Calculations on CH3C(CH)CHC(CH3)CH2O adsorbed on Ru(10-11) with rev-vdW-DF2 yield a smallest bond length between C of the adsorbate and Ru of the surface of 2.05 Å, a smallest bond length between O of the adsorbate and Ru of the surface of 2.07 Å, a d_C–H of the adsorbed species of 1.15 Å, a length of the longest C-C bond within the adsorbed species of 1.52 Å and a d_C–O of the adsorbed species of 1.45 Å.